Simulation summary

| formula | system | theory | remark | highest harmonic wavenumber of H [cm-1] | Bader charge of H [e] |
|---|---|---|---|---|---|
| interstitial H in amorphous In-Ga oxide (In:Ga = 3:1) | charge -1, with H bonded to Ga at 1.68 Å, In at 1.74 Å, and 2.27 Å from the nearest O | r²SCAN | a learned potential made the glass; this method's wavenumbers just missed their lab check | 2102 | -0.44 |
| an O vacancy holding one H in amorphous In-Ga-Zn oxide (In:Ga:Zn = 2:1:2) | charge -1, with H bonded to In at 1.87 Å, Zn at 1.93 Å, and 2.58 Å from the nearest O | r²SCAN | a learned potential made the glass; this method's wavenumbers just missed their lab check | 1314 | -0.45 |
| H_O in a-InGaZnO$_4$ (cooling rate 270 K/ps) | H bound to Zn/In at 1.66/1.93 Å, q = -1, no O closer to H than the one at 2.39 Å | r²SCAN | a learned potential made the glass; this method's wavenumbers just missed their lab check | 1398 | -0.44 |
| H interstitial in an amorphous In-Zn mixed oxide (In:Zn = 2:1 by moles of metal) | defect charge -1, H bridging two In at 1.81 and 1.91 Å, H to nearest O 2.62 Å | r²SCAN | a learned potential made the glass; this method's wavenumbers just missed their lab check | 1630 | -0.43 |
| H interstitial in an amorphous Ga-Zn mixed oxide (Ga:Zn = 1:5 by moles of metal) | defect charge -1, H bridging two Zn at 1.69 and 2.01 Å, H to nearest O 2.61 Å | r²SCAN | a learned potential made the glass; this method's wavenumbers just missed their lab check | 1312 | -0.48 |
| one H substituting for O in amorphous In-Ga-Zn oxide (In:Ga:Zn = 2:1:3) | H bound to In/Zn at 1.79/1.84 Å, q = -1, no O closer to H than the one at 2.52 Å | r²SCAN | a learned potential made the glass; this method's wavenumbers just missed their lab check | 1635 | -0.45 |
| H interstitial in an amorphous In-Zn mixed oxide (In:Zn = 1:2 by moles of metal) | defect charge -1, H bridging two Zn at 1.61 and 1.79 Å, H to nearest O 2.53 Å | r²SCAN | a learned potential made the glass; this method's wavenumbers just missed their lab check | 1689 | -0.45 |
| H_i in a-In-Sn-Zn-O (In:Sn:Zn = 1:1:1) | H bound to Sn/In at 1.72/2.40 Å, q = -1, no O closer to H than the one at 2.34 Å | r²SCAN | a learned potential made the glass; this method's wavenumbers just missed their lab check | 1850 | -0.37 |
| an O vacancy holding one H in amorphous In-Ga-Zn oxide (In:Ga:Zn = 5:1:6) | charge +1, with H bonded to Zn at 1.69 Å, In at 2.08 Å, In at 2.15 Å, and 2.64 Å from the nearest O | r²SCAN | a learned potential made the glass; this method's wavenumbers just missed their lab check | 1355 | -0.48 |
| one H substituting for O in amorphous In-Ga-Zn oxide (In:Ga:Zn = 2:3:1) | defect charge -1, H bridging two In at 1.81 and 2.23 Å, H to nearest O 2.49 Å | r²SCAN | a learned potential made the glass; this method's wavenumbers just missed their lab check | 1455 | -0.41 |
| interstitial H in amorphous In-Ga oxide (In:Ga = 1:1) | charge -1, with H bonded to In at 1.80 Å, In at 2.12 Å, and 2.60 Å from the nearest O | r²SCAN | a learned potential made the glass; this method's wavenumbers just missed their lab check | 1572 | -0.43 |
| substitutional H on an O site in amorphous indium zinc oxide (In/Zn = 1/5) | defect charge -1, H bridging two Zn at 1.63 and 1.78 Å, H to nearest O 2.78 Å | r²SCAN | a learned potential made the glass; this method's wavenumbers just missed their lab check | 1524 | -0.41 |
| one H substituting for O in amorphous In-Ga-Zn oxide (In:Ga:Zn = 1:4:1) | H bound to Zn/Ga at 1.68/1.73 Å, q = -1, no O closer to H than the one at 2.42 Å | r²SCAN | a learned potential made the glass; this method's wavenumbers just missed their lab check | 1619 | -0.49 |
| H interstitial in an amorphous In-Ga mixed oxide (In:Ga = 2:1 by moles of metal) | q = -1, d(H–In) = 1.89, 1.97, 2.28 Å, shortest d(H–O) = 2.36 Å | r²SCAN | a learned potential made the glass; this method's wavenumbers just missed their lab check | 1328 | -0.44 |
| interstitial H in amorphous In-Ga-Zn oxide (In:Ga:Zn = 1:1:4) | charge -1, with H bonded to Zn at 1.64 Å, Zn at 1.67 Å, and 2.63 Å from the nearest O | r²SCAN | a learned potential made the glass; this method's wavenumbers just missed their lab check | 1659 | -0.42 |
| one H substituting for O in amorphous In-Ga-Zn oxide (In:Ga:Zn = 1:3:2) | defect charge +1, H bridging two Ga at 1.67 and 1.72 Å, H to nearest O 2.69 Å | r²SCAN | a learned potential made the glass; this method's wavenumbers just missed their lab check | 1617 | -0.46 |